Compound & Symmetry & Method & Result \\
\hline
C$_{20}$H$_{12}$N$_4$NiS$_8$ & P$\bar{1}$, no. 2 & r²SCAN+rVV10 & nickel electric field gradient (V$_{zz}$) -9.45 ×10²¹ V/m²; EFG asymmetry (Ni) 0.52; magnitude of the Ni quadrupole coupling constant 37.0 MHz; highest Ni NQR frequency 19.3 MHz \\
SrYCuSe$_3$ & Cmcm, no. 63 & r2SCAN & copper electric field gradient (V$_{zz}$) 1.03 ×10²¹ V/m²; EFG asymmetry (Cu) 0.78; magnitude of the Cu quadrupole coupling constant 5.50 MHz; highest Cu NQR frequency 3.02 MHz \\
LaNi$_4$In$_6$ & I$\bar{4}$2m, no. 121 & r2SCAN & lanthanum electric field gradient (V$_{zz}$) 11.3 ×10²¹ V/m²; EFG asymmetry (La) 0.00; magnitude of the La quadrupole coupling constant 56.1 MHz; highest La NQR frequency 12.0 MHz; nickel electric field gradient (V$_{zz}$) -2.01 ×10²¹ V/m²; EFG asymmetry (Ni) 0.83 \\
KTlAl2I8 & R-3 & r²SCAN+rVV10 & aluminum electric field gradient (V$_{zz}$) -0.39 ×10²¹ V/m²; EFG asymmetry (Al) 0.00; magnitude of the Al quadrupole coupling constant 1.37 MHz; highest Al NQR frequency 0.410 MHz \\
AuInAs$_2$ & P2/m, no. 10 & r2SCAN & indium electric field gradient (V$_{zz}$) -3.43 ×10²¹ V/m²; EFG asymmetry (In) 0.89; magnitude of the In quadrupole coupling constant 64.0 MHz; highest In NQR frequency 9.94 MHz; arsenic electric field gradient (V$_{zz}$) 6.81 ×10²¹ V/m²; EFG asymmetry (As) 0.15 \\
LaMg$_2$GaGe & I4mm, no. 107 & r2SCAN & lanthanum electric field gradient (V$_{zz}$) 5.43 ×10²¹ V/m²; EFG asymmetry (La) 0.00; magnitude of the La quadrupole coupling constant 27.1 MHz; highest La NQR frequency 5.80 MHz; magnesium electric field gradient (V$_{zz}$) -0.62 ×10²¹ V/m²; EFG asymmetry (Mg) 0.63 \\
Mn2Co4Zn2C & I4/mmm & r2SCAN & carbon electric field gradient (V$_{zz}$) -1.36 ×10²¹ V/m²; EFG asymmetry (C) 0.00 \\
Ca$_2$YSc & P4mm, no. 99 & r2SCAN & yttrium electric field gradient (V$_{zz}$) 2.19 ×10²¹ V/m²; EFG asymmetry (Y) 0.00; scandium electric field gradient (V$_{zz}$) 2.26 ×10²¹ V/m²; EFG asymmetry (Sc) 0.00; magnitude of the Sc quadrupole coupling constant 12.0 MHz; highest Sc NQR frequency 2.57 MHz \\
La2MgZn4Ge3 & P-4m2 & r2SCAN & lanthanum electric field gradient (V$_{zz}$) -7.35 ×10²¹ V/m²; EFG asymmetry (La) 0.85; magnitude of the La quadrupole coupling constant 36.6 MHz; highest La NQR frequency 7.24 MHz; magnesium electric field gradient (V$_{zz}$) -2.41 ×10²¹ V/m²; EFG asymmetry (Mg) 0.00 \\
MgRuSi & Fmmm, no. 69 & r2SCAN & magnesium electric field gradient (V$_{zz}$) 3.28 ×10²¹ V/m²; EFG asymmetry (Mg) 0.65; magnitude of the Mg quadrupole coupling constant 15.8 MHz; highest Mg NQR frequency 4.43 MHz; ruthenium electric field gradient (V$_{zz}$) 4.27 ×10²¹ V/m²; EFG asymmetry (Ru) 0.07 \\
Ba$_2$Ni$_7$F$_{18}$ & P$\bar{1}$, no. 2 & r²SCAN+U & barium electric field gradient (V$_{zz}$) 2.26 ×10²¹ V/m²; EFG asymmetry (Ba) 0.96; magnitude of the Ba quadrupole coupling constant 12.9 MHz; highest Ba NQR frequency 7.35 MHz \\
Tl2TeBr6 & P4/mnc & r²SCAN+rVV10 & thallium electric field gradient (V$_{zz}$) 7.75 ×10²¹ V/m²; EFG asymmetry (Tl) 0.45; tellurium electric field gradient (V$_{zz}$) 2.02 ×10²¹ V/m²; EFG asymmetry (Te) 0.00 \\